{"formula": "Nb2Sr2O7", "sg": "C2/m, no. 12", "xc": "vdW-DF-cx", "electron band mass [m₀]": 1.88}
{"formula": "Zn6S3TeSe2", "sg": "C2, no. 5", "xc": "LDA", "electron band mass [m₀]": 0.11}
{"formula": "TlScCdF6", "sg": "P312", "xc": "mBEEF", "electron band mass [m₀]": 0.76}
{"formula": "Y4Sc2WO12", "sg": "P1", "xc": "r2SCAN", "remark": "doubtful", "electron band mass [m₀]": 4.11}
{"formula": "LaCsSeTe", "sg": "R3m, no. 160", "xc": "LDA", "electron band mass [m₀]": 0.58}
{"formula": "ordered Sr2Cd0.5Hg0.5As2", "sg": "Cm, no. 8", "xc": "AM05", "remark": "doubtful: the gap is so narrow that the bands may be inverted", "electron band mass [m₀]": 0.06}
{"formula": "ordered MgSn0.5Ge0.5S3", "sg": "R3, no. 146", "xc": "PBEsol", "remark": "doubtful", "electron band mass [m₀]": 0.16}
{"formula": "HgZn3SeTe3", "sg": "R3m", "xc": "r2SCAN+D3(BJ)-ATM", "electron band mass [m₀]": 0.06}
{"formula": "NbRb3O4", "sg": "Imm2, no. 44", "xc": "r2SCAN", "electron band mass [m₀]": 0.59}
{"formula": "Al5AsSb4", "sg": "R3m", "xc": "LDA", "electron band mass [m₀]": 0.10}
{"formula": "Ga4AsP2Sb", "sg": "I-4", "xc": "SCAN", "electron band mass [m₀]": 0.08}
{"formula": "HfBa2S2Te2", "sg": "I4/mmm, no. 139", "xc": "r2SCAN", "electron band mass [m₀]": 0.29}